r2SCAN+rVV10 run on orthorhombic SrSc2Te4 in Pnma, #62 finished: average Bader volume of Sr = 20.3 Å^3, average Bader volume of Sc = 11.9 Å^3, average Bader volume of Te = 42.6 Å^3
r2SCAN run on monoclinic SrBi2F8 in C2/m, #12 finished: average Bader volume of Sr = 16.9 Å^3, average Bader volume of Bi = 15.9 Å^3, average Bader volume of F = 13.6 Å^3
r2SCAN run on orthorhombic Ag3GaAl2 in Pmmn, #59 finished: average Bader volume of Ag = 19.1 Å^3, average Bader volume of Ga = 16.9 Å^3, average Bader volume of Al = 12.4 Å^3
r2SCAN run on tetragonal TaPd3Zn2 in P4/mmm, #123 finished: average Bader volume of Ta = 14.6 Å^3, average Bader volume of Pd = 16.9 Å^3, average Bader volume of Zn = 11.3 Å^3
r2SCAN run on MnNiAs in Pnma finished: average Bader volume of Mn = 11.4 Å^3, average Bader volume of Ni = 12.0 Å^3, average Bader volume of As = 18.1 Å^3
r2SCAN run on orthorhombic Nb4BC2 in Cmcm, #63 finished: average Bader volume of Nb = 13.0 Å^3, average Bader volume of B = 13.6 Å^3, average Bader volume of C = 11.3 Å^3
r2SCAN run on tetragonal ZrPt9Ga2 in P4/mmm, #123 finished: average Bader volume of Zr = 11.2 Å^3, average Bader volume of Pt = 16.9 Å^3, average Bader volume of Ga = 10.5 Å^3
r2SCAN run on orthorhombic Na4Cr2O8·3H2O in Fdd2, #43 finished: average Bader volume of Na = 8.6 Å^3, average Bader volume of Cr = 7.1 Å^3, average Bader volume of O = 17.5 Å^3, average Bader volume of H = 1.9 Å^3
r2SCAN+U run on PbMn3(BO3)4 in R32 finished: average Bader volume of Pb = 18.6 Å^3, average Bader volume of Mn = 7.6 Å^3, average Bader volume of B = 1.5 Å^3, average Bader volume of O = 13.0 Å^3
r2SCAN+rVV10 run on Mg4Te3S in Pmn21 finished: average Bader volume of Mg = 7.3 Å^3, average Bader volume of Te = 57.0 Å^3, average Bader volume of S = 42.3 Å^3
r2SCAN+rVV10 run on Ge2SiF8 in C2/m finished: average Bader volume of Ge = 16.7 Å^3, average Bader volume of Si = 2.3 Å^3, average Bader volume of F = 13.9 Å^3
r2SCAN run on cubic TiNiZn3 in Pm-3m, #221 finished: average Bader volume of Ti = 10.8 Å^3, average Bader volume of Ni = 13.8 Å^3, average Bader volume of Zn = 14.6 Å^3
r2SCAN run on orthorhombic BaPa2F11 in Ibam, #72 finished: average Bader volume of Ba = 24.5 Å^3, average Bader volume of Pa = 16.3 Å^3, average Bader volume of F = 16.8 Å^3
r2SCAN run on L12 MnZn3 in Pm-3m finished: average Bader volume of Mn = 12.7 Å^3, average Bader volume of Zn = 14.2 Å^3
r2SCAN run on Ti2Mo in I4/mmm finished: average Bader volume of Ti = 12.8 Å^3, average Bader volume of Mo = 24.1 Å^3
r2SCAN run on Y2Ni3Ga4Al in P-4m2 finished: average Bader volume of Y = 15.4 Å^3, average Bader volume of Ni = 16.7 Å^3, average Bader volume of Ga = 18.6 Å^3, average Bader volume of Al = 10.0 Å^3